Simulation summary

## C24H28N4O4 [P-1]
HSE results
computed band gap: 3.75 eV

## europium oxyfluoride (EuOF) [#166]
HSE results
computed band gap: 3.31 eV

## selenate jarosite Fe3H6KO14Se2
HSE results
computed band gap: 3.27 eV

## potassium hexabromoiridate(IV) (K2IrBr6) [#225]
HSE results
computed band gap: 0.00 eV

## TlLaSiSe4 [P21]
r2SCAN+rVV10 results
computed band gap: 2.34 eV

## CsCuNpS3 [#63]
HSE results
computed band gap: 2.04 eV

## F11Li3Ni5O [#1]
HSE results
computed band gap: 4.43 eV

## MnSe3SrZn [#63]
HSE results
computed band gap: 2.63 eV